Simulation summary

1. gaseous GeH2(AsH3), name: (arsine)dihydridogermanium: PBE0-D3(BJ)//ωB97X-D3(BJ) (remark: not checked against measurements) vertical ionization potential 8.23 eV, adiabatic ionisation potential (AIP) 7.58 eV, AEA (anion rearranges) 0.77 eV, vertical detachment energy of the rearranged anion 1.94 eV
2. a-In–Ga–Zn–O with cation ratio In:Ga:Zn = 1:3:2, O atom (neighbours Ga at 1.86 Å (which has 4 O), Zn at 2.09 Å (4 O), In at 2.13 Å (5 O), In at 2.39 Å (6 O)), defect-free, quenched sample 2: LAK ΔSCF on r²SCAN geometries (remark: not checked against measurements; a learned potential made the glass) O 1s chemical shift in binding energy, referenced to the average of all O sites in the defect-free film -0.25 eV
3. 4H-SiC (P63mc), interstitial Ni, 4H polytype, charge +1, spin 1/2, about Cs symmetry, nucleus: C with 4 Si at 1.85 to 2.06 Å and 1 Ni at 1.90 Å, 1.9 Å from the atom with the most spin: DD-PBE0 on HSE06 geometries isotropic HFCC for ¹³C 12.9 MHz, anisotropic ¹³C HFC A_aniso (A∥ = A_iso + 2A_aniso) 16.0 MHz, atomic spin population (Voronoi partitioning) 0.161 electrons
4. gaseous GeF4⁺, doublet, cation of: germanium tetrafluoride: ωB97X-D3(BJ) Hirshfeld charge of the germanium atom 1.00 e, algebraically smallest Hirshfeld charge of an individual fluorine atom -0.08 e, highest Hirshfeld charge on any F atom 0.08 e, spin population (Hirshfeld) of the germanium atom 0.00, minimum stockholder (Hirshfeld) spin population at an individual F atom 0.00, maximum Hirshfeld spin population on a single F atom 0.51
5. SrAl2 (Imma), r2SCAN structure, axes a < c < b: PBEsol + Boltzmann transport with a constant mean free path (remark: not checked against measurements) transverse orbital magnetoresistance ratio averaged over three axes for field times mean free path of 100 T nm 2.6 %, transverse orbital magnetoresistance ratio averaged over three axes for field times mean free path of 1000 T nm 100 %, orbital LMR at B × MFP = 100 T nm (mean of three axes) 0.74 %, orbital LMR at B × MFP = 1000 T nm (mean of three axes) 15 %
6. ZnInGaO4 (R3m), Cd on In's site, with the pure elements as reservoirs: rev-vdW-DF2 with HSE06 band edges (remark: not checked against measurements) formation energy with the Fermi level at midgap 2.61 eV, thermodynamically stable charge state at E_F = E_VBM + E_g/2 -1 e
7. a-In–Ga–Zn–O with cation ratio In:Ga:Zn = 3:1:1, O atom (neighbours Ga at 1.90 Å (which has 4 O), Zn at 1.96 Å (3 O), Zn at 2.11 Å (5 O), In at 2.14 Å (5 O); 2.59 Å from the defect) at an O vacancy holding one H (charge +1; as H on metal; the missing O was bonded to 2 In and 2 Zn; nearest metals Zn at 2.0 Å, In at 2.1 Å, In at 2.4 Å, Zn at 2.6 Å and Zn at 3.1 Å): DFT-r2SCAN (remark: such values missed their lab check; a learned potential made the glass) C_Q (e²qQ/h) of ¹⁷O 2.71 MHz, electric-field-gradient (EFG) asymmetry η 0.23
8. CH3NC(a) → CH2NC(a) + H(a) on the Ir(111) facet: harmonic transition-state theory on rev-vdW-DF2 (remark: this method missed its lab check on barriers) log10 k_f(200 °C) in s⁻¹ 4.2, log10 k_f(300 °C) in s⁻¹ 5.3, log10 k_f(400 °C) in s⁻¹ 6.0, 300 °C reverse rate constant per site at unit coverages, log10(k/s⁻¹) 6.7
9. bare TiN(100), reaction RuCp2 → C10H9Ru* + H* (by C-H scission, on the surface's metal atoms; RuCp2 = bis(cyclopentadienyl)ruthenium) at a full inhibitor layer of acetic acid (bound by AcOH → C2H3O2* + ½ H2; 5.6 per nm²), 1.78 nm² cell: r²SCAN+rVV10 (remark: not checked against measurements; from a constrained structure, not a true saddle) apparent activation energy relative to the separated reactants 4.38 eV, activation barrier relative to the adsorbed state 4.93 eV, ΔE_TS = E_TS(with inhibitor) − E_TS(without inhibitor), best site on each surface 3.64 eV
10. a shorted capacitor of tetragonal (P4mm) BaTiO3 (001) between Pt(001) electrodes, 17 cation planes thick, ending in TiO2, fcc Pt strained to fit the film, abrupt single-domain model: RPBE on r²SCAN+rVV10 geometries (remark: the same calculation in r2SCAN+rVV10 missed its lab check; carriers spilled into the film in r2SCAN+rVV10, so barriers and fields reflect a pinned band edge, not the interface; includes any change in the interface's bonding) n-type SBH difference between polarization states (away from minus toward the electrode) 0.54 eV
11. ruthenium aluminide (RuAl) (Pm-3m, #221), vacancy-mediated migration of Cu, on Al's site, paired with a vacancy of Al, rich limits set by the pure elements or spontaneous vacancies, ignoring other compounds: RPBE on r²SCAN geometries (remark: the same calculation in r2SCAN missed its lab check; a structure wasn't relaxed in its final electronic state; an upper bound; the vacancy wasn't relaxed in its final electronic state; diffusion in real samples may be far faster) activation energy of diffusion with equilibrium vacancies, Ru-rich 5.07 eV, activation energy of diffusion with equilibrium vacancies, Al-rich 6.34 eV
12. gas-phase dissociative ionization e⁻ + Mo(NtBu)(OH)2 → Mo(OH)2⁺ + NtBu + 2 e⁻: ωB97M-V//ωB97X-D3(BJ) (remark: not checked against measurements; a ground state's spin is unsure) thermodynamic energy threshold E_thr at 0 K 11.80 eV